First-principles data

At the PBEsol level, a neutral Ti vacancy in TiSi (Cmmm) (32-atom cell) shows a density of states N(E) averaged over approximately EF ± 0.4 eV of 0.636 states/eV per atom.